Calculated properties

r²SCAN run on amorphous In-Ga-Zn oxide (In:Ga:Zn = 1:3:2), H atom (neighbours Ga at 1.55 Å (which has 3 O); nearest O at 2.48 and 2.49 Å) at an O vacancy with one H 3.9 Å away (charge 0; as H on metal; the missing O was bonded to 2 Ga and 1 Zn; the metals nearest to the vacant site are Zn at 1.4 Å, Ga at 1.9 Å, Ga at 2.3 Å, Zn at 3.1 Å and Zn at 3.7 Å) (remark: not checked against measurements; a learned potential made the glass; this form is never the stable one in HSE06) finished: ¹H a_iso = 1.3 MHz, ¹H hyperfine interaction along the principal axis of weakest coupling = 0.5 MHz, middle eigenvalue of the ¹H hyperfine matrix (ordered by magnitude) = 0.6 MHz, principal ¹H hyperfine coupling constant of greatest magnitude = 3.0 MHz
RPBE//rev-vdW-DF2 run on the reaction C2H4* → 2 CH2* on Al/Ru-terminated RuAl(110) (remark: not checked against measurements) finished: reaction energy with each species adsorbed separately = 0.37 eV
rev-vdW-DF2//r2SCAN+rVV10 run on half-monolayer (2×1) O adlayer in threefold sites on W(110), cell area 1.13 nm² finished: Φ = 5.27 eV
r²SCAN run on Pd2Si (P-62m), ruthenium replacing silicon (Ru_Si), energetically preferred site among the inequivalent ones (remark: not checked against measurements) finished: heat of solution of ruthenium (references: bulk Ru and bulk Si) = 3.33 eV